Simulation summary

Calculations on InS (indium(II) sulfide) (space group No. 166) with SevenNet-0+D3(BJ) (machine-learned potential) yield a minimum optical phonon frequency ω$_{min}$ at the Γ point (imaginary modes negative) of 37.82 cm-1.
Calculations on CN (space group No. 58) (+0.5% biaxial strain in the (010) plane) with DFT-PBEsol yield a minimum optical phonon frequency ω$_{min}$ at the Γ point (imaginary modes negative) of 278.4 cm-1, an average κ$_L$ at 300 K of 464.4 W/mK and a mean phonon thermal conductivity κ$_{ph}$ at 300 K, excluding phonon-isotope scattering of 474.2 W/mK.
With PET-OMAD-S (machine-learned potential), we obtain for Au$_3$Ge (space group No. 221) a minimum optical phonon frequency ω$_{min}$ at the Γ point (imaginary modes negative) of 29.76 cm-1.
With rVV10, we obtain for TaS$_2$ (tantalum(IV) sulfide) (space group No. 166) (-1.6% uniaxial strain along [1-100]) a minimum optical phonon frequency ω$_{min}$ at the Γ point (imaginary modes negative) of 205.5 cm-1.
With DFT-r2SCAN, we obtain for rock-salt indium(II) selenide (space group No. 225) (+3% uniaxial strain along [001], other dimensions held) a minimum optical phonon frequency ω$_{min}$ at the Γ point (imaginary modes negative) of 45.62 cm-1.
With PET-MAD-S 1.6 (machine-learned potential), we obtain for Ba$_2$Au$_3$Si (space group No. 25) a minimum optical phonon frequency ω$_{min}$ at the Γ point (imaginary modes negative) of 54.11 cm-1.
Calculations on Ba2LaBiO6 (space group C2/m) (-1.5% uniaxial strain along [010]) with HSE12 yield a minimum optical phonon frequency ω$_{min}$ at the Γ point (imaginary modes negative) of 48.32 cm-1.
Calculations on SnGeSiO6 (space group P312) (-4.5% biaxial strain in the (0001) plane) with DFT-r2SCAN yield a minimum optical phonon frequency ω$_{min}$ at the Γ point (imaginary modes negative) of 233.4 cm-1, an average electronic part of the relative permittivity of 3.665, a polarization-averaged long-wavelength refractive index of 1.914 and a birefringence Δn (n$_e$ − n$_o$) of 0.023.
Calculations on V$_2$Pb (space group No. 139) with DFT-r2SCAN yield a minimum optical phonon frequency ω$_{min}$ at the Γ point (imaginary modes negative) of 145.9 cm-1.
Calculations on In$_2$P$_2$S$_2$Te$_5$Se (space group No. 1) (+1% uniaxial strain along [010]) with DFT-r2SCAN yield a minimum optical phonon frequency ω$_{min}$ at the Γ point (imaginary modes negative) of 29.26 cm-1.
With PET-MAD-S 1.6 (machine-learned potential), we obtain for HgCd$_5$S$_2$Te$_4$ (space group No. 156) a minimum optical phonon frequency ω$_{min}$ at the Γ point (imaginary modes negative) of 15.20 cm-1, an average κ$_L$ at 300 K of 1.267 W/mK, a lattice thermal conductivity perpendicular to the c axis at 300 K of 1.327 W/mK, a lattice contribution to the c-axis thermal conductivity at 300 K of 1.147 W/mK and a mean phonon thermal conductivity κ$_{ph}$ at 300 K, excluding phonon-isotope scattering of 1.276 W/mK.
Calculations on CuAl (space group No. 191) (on the lattice of NiAl) with EAM (force field) yield a minimum optical phonon frequency ω$_{min}$ at the Γ point (imaginary modes negative) of -158.7 cm-1.
With rVV10, we obtain for Ga7AlTe8 (space group P3m1) (on the lattice of Ga7AlSe8) a minimum optical phonon frequency ω$_{min}$ at the Γ point (imaginary modes negative) of 19.99 cm-1.
With PET-OMat-S (machine-learned potential), we obtain for NbTi$_3$Sb$_2$P$_2$ (space group No. 156) a minimum optical phonon frequency ω$_{min}$ at the Γ point (imaginary modes negative) of 92.19 cm-1.
With PET-MAD-S 1.6 (machine-learned potential), we obtain for TlZnInCl$_6$ (space group No. 149) a minimum optical phonon frequency ω$_{min}$ at the Γ point (imaginary modes negative) of 38.90 cm-1.
With DFT (LDA), we obtain for Cs$_2$Na$_3$LiSbAs (space group No. 6) a minimum optical phonon frequency ω$_{min}$ at the Γ point (imaginary modes negative) of 32.43 cm-1.